First-principles data

Ga7PAs4Sb2 (space group C2), neutral Sb vacancy (site 1 of 2), 28-atom cell, from the pure elements / PBEsol+D3 (remark: doubtful: it includes the strain energy of another functional's geometry) / defect formation energy 2.59 eV
ZrVMn4 (space group F-43m), neutral V-on-Zr antisite, 24-atom cell, from the pure elements / DFT (PBEsol) / defect formation energy 0.22 eV
Al2Mn2LaC (space group P4/mmm), neutral Al-on-Mn antisite defect, 24-atom cell, chemical potentials of the pure elements / HSE06 hybrid DFT (remark: doubtful: it includes the strain energy of another functional's geometry) / defect formation energy 0.64 eV
KTaO3 (space group C2/c), neutral Ta vacancy (4-fold site), 40-atom cell, from the pure elements / HSE06 hybrid DFT (remark: doubtful: it includes the strain energy of another functional's geometry) / defect formation energy 12.25 eV
Hf3Zr3In (space group P63/m), neutral Hf vacancy, 28-atom cell, from the pure elements / SevenNet-l3i5 (machine-learned potential) / defect formation energy 1.46 eV
GaZnIr (space group P-62m), neutral missing Ga atom, 27-atom cell, chemical potentials of the pure elements / optPBE-vdW (remark: doubtful: it includes the strain energy of another functional's geometry) / defect formation energy 1.38 eV
K2H2VOF5 (space group C2/c), neutral missing vanadium atom, 44-atom cell, chemical potentials of the pure elements / HSE06 hybrid DFT (remark: doubtful: two programs disagree under PBEsol) / defect formation energy 8.32 eV
Ti4C2AsSe (space group P-6m2), neutral Se interstitial, 32-atom cell, from the pure elements / PET-OMAD-S (machine-learned potential) / defect formation energy 4.85 eV
Ba2LiNaH6 (space group P4/mmm), neutral Ba-on-Li antisite defect, 40-atom cell, chemical potentials of the pure elements / LAK (remark: doubtful: it includes the strain energy of another functional's geometry) / defect formation energy 3.85 eV
Cu4Ba2GeSb3 (space group P-4m2), neutral missing Cu atom (site 1 of 3), 30-atom cell, chemical potentials of the pure elements / r2SCAN meta-GGA / defect formation energy 0.30 eV
Al3NP2 (space group P-4m2), neutral P-on-Al antisite defect (site 2 of 3), 48-atom cell, chemical potentials of the pure elements / MS0 (remark: doubtful: it includes the strain energy of another functional's geometry) / defect formation energy 3.18 eV
Pt4MnLa2Si3 (space group P-4m2), neutral La self-interstitial, 30-atom cell, chemical potentials of the pure elements / MACE-MPA-0 (machine-learned potential) (remark: not the ground state) / defect formation energy 3.45 eV
Zr2Zn3 (space group P4/mbm), neutral Zr interstitial, 30-atom cell, Zr-rich / DFT (PBEsol) / defect formation energy 0.85 eV
HfSc2B6 (space group P6/mmm), neutral missing Sc atom, 27-atom cell, chemical potentials of the pure elements / AM05 (remark: doubtful: it includes the strain energy of another functional's geometry) / defect formation energy 5.70 eV
Au5GaSn4 (space group P1), neutral Sn-on-Au antisite (site 5 of 5), 30-atom cell, from the pure elements / r2SCAN+rVV10 (remark: doubtful: it includes the strain energy of another functional's geometry) / defect formation energy 0.56 eV
GaZn3Ba (space group I4mm), neutral Zn self-interstitial, 25-atom cell, chemical potentials of the pure elements / PET-OMat-S (machine-learned potential) (remark: doubtful: it relaxed to a cell whose proportions differ from the given one's by over 8%) / defect formation energy 1.05 eV